Simulation summary

Within rev-vdW-DF2, O2 on the bare RuAl(110) surface (coverage 1.00 per nm², intact) (remark: the same calculation in r2SCAN+rVV10 missed its lab check; at best metastable, as a reacted form is lower in r2SCAN+rVV10) is found to have an adsorption energy (negative if bound) of -2.28 eV.

Within RPBE//r²SCAN+rVV10, the reaction Cl(g) → Cl(surface) on InP(110) surface carrying 1.4 adsorbed chlorine atoms per nm², with no adsorbates beforehand (1.47 nm² cell) (remark: r2SCAN+rVV10 missed its lab check on metals) is found to have a mean reaction energy (from zero up to this coverage) of -2.60 eV.

Within r²SCAN+rVV10, the etch step (*O)3Si(CH3) + HF(g) + HF(g) → (*O)2SiF(CH3) + *OH + HF(g) (HF breaking the Si-O back bond, with a second HF as the proton's relay) on amorphous SiO2 surface bearing 4.1 Si-CH3 groups per square nanometer (at the Si that starts bonded to O at 1.61, O at 1.64, O at 1.66 and C at 1.84 Å, whose 1.66 Å bond breaks, 1.45 nm² cell) (remark: may include the release of crowding strain; one patch of a glass that a learned potential made; one site of one small amorphous model) is found to have a length of the new Si-F bond in the product of 1.59 Å and a length of the new O-H bond in the product of 0.97 Å.

Within PBE0-D3(BJ), the gas-phase reaction TiCl3(OMe) → TiCl3 + OMe is found to have a Ti-O distance to the leaving ligand in the reactant of 1.718 Å, a total Wiberg-Mayer bond order to the leaving ligand of 1.22, a relaxed force constant of the bond that breaks of 527 N/m, a Bader charge on the leaving ligand in the reactant of -0.45 e and an electronic dissociation energy to unrelaxed fragments of 419 kJ/mol.